First-principles data

formula  symmetry  system  theory  remark  result  expt.
P-doped ZnTe (10^19.8 cm⁻³) grown at 575 °C with an anion share of 1  -  -  VASP (PBEsol with hybrid band edges)  -  log₁₀ of the free-hole density nh in cm⁻³ 19.22; thermal ionisation energy of the acceptor 0.0447 eV; log₁₀ of the charge carried by compensating defects in e per cm³ 19.36; chemical-potential supersaturation 0.774 eV  -
CeRuC2  Amm2, no. 38  -  r2SCANh  -  calculated density 7.62 g/cm^3  -
Ba2ScO3I (100)  P4/nmm, no. 129  atoms: as cut  HSE06, with the vacuum from r2SCAN+rVV10  -  ionization potential from the HSE06 hybrid functional 4.86 eV; EA (HSE06) 0.53 eV  -
Pd on the Rh(100) seed (0.05 ML/s deposition at 330 K)  -  -  VASP (PBE)  -  diffusion barrier on the terrace 0.694 eV; step-down diffusion barrier 0.729 eV; log10 island density (cm^-2) 13.03; exposed seed fraction at a nominal coverage of 1 ML 26.8 %; proportion of atoms substituted into the seed layer by exchange 0.0 %  -
BaTh4Ir5  Cmcm  -  GGA-PBE  -  magnetization M 0.00 μ_B/atom  -
HgPtV2O8  C2/m, no. 12  nitrogen replacing oxygen  the study of a defect (r2SCAN, against HSE06's band edges)  -  defect formation energy for a midgap Fermi level, minimized over the allowed atomic chemical potentials 4.22 eV; E_peak of the acceptor emission 1.27 eV; classical barrier for nonradiative carrier capture 0.79 eV  -
YAlO3  R-3c, no. 167  -  r2SCAN+rVV10  -  calculated density 5.43 g/cm^3; energy above the convex hull of competing phases 25 meV/atom; E_coh 7.01 eV atom⁻¹  YAlO3 (perovskite, Pnma): density 5.35 g/cm³ (from unit-cell volume)
Ag-doped ZnTe (10^16.9 cm⁻³) grown at 620 °C with an anion share of 1  -  -  HSE (33% exact exchange) defect energies in mass action  in holes, at the solubility limit  log₁₀(doping limit/cm⁻³) 18.63  -